First-principles data

Compound & Space group & Case & Functional & Remark & Valence band maximum below the vacuum level [eV] \\
\hline
Mg2Cd2S3Te & P3m1 & (11-20) surface, 6.3 Å film & r2SCAN+D3(BJ) & - & 5.79 \\
Hf$_2$ZrS$_2$Se$_4$ & - & neutral S$_{Se}$ center (next to 2 Hf and 1 Zr) in a sheet, 27-atom supercell & HISS & - & 6.78 \\
Si5C3 & P3m1 & (11-20) surface, 4.8 Å film & hybrid DFT (HSE06) & - & 4.68 \\
BeCd2SeTe2 & I-4m2 & (100) surface, 6.4 Å film & DFT (r2SCAN) & - & 5.35 \\
dittmarite-type KH$_2$MnPO$_5$(100) slab & - & film thickness 5.7 Å & LDA+U & not the ground state & 5.19 \\
CaAg$_2$GeF$_8$(010) slab & Cmmm, no. 65 & film thickness 3.8 Å & MS-B86bl & - & 6.29 \\
Rb2AsOF5 & I4mm & (100) surface, 8.9 Å film & PBEsol+D3(BJ) & - & 5.96 \\
AuSbS$_2$(100) slab & P$\bar{1}$, no. 2 & film thickness 10.7 Å & DFT (LDA) & - & 5.90 \\
GaAlNSb(010) slab & Cc, no. 9 & film thickness 7.5 Å & DFT (LDA) & - & 4.65 \\
Sr$_2$AsI & - & (11-20) film, thickness t ≈ 9 Å (ordered-cell indices), N substitution at the outermost As sites & rev-vdW-DF2 & - & 2.90 \\
ZrSnS4 & C2/c & sheet, 2 layers & r2SCAN+D3(BJ) & - & 7.04 \\
YAgOSe(11$\bar{2}$0) slab & R$\bar{3}$m, no. 166 & film thickness 9.9 Å & DFT-PBEsol & - & 4.93 \\
Ag$_2$CdSiSeTe$_3$(010) slab & Cm, no. 8 & film thickness 4.4 Å & DFT-PBEsol & - & 5.18 \\
AgZnVO4 & I-4 & (100) surface, 7.6 Å film & hybrid DFT (HSE06) & - & 7.93 \\
UO$_2$Cl & - & sheet & DFT-PBEsol & - & 5.70 \\
Pb$_4$SSe$_2$Te(001) slab & C2/m, no. 12 & film thickness 7.1 Å & HSE06@PBE & doubtful: the cell's symmetry or starting geometry may have kept it from a lower structure & 5.50 \\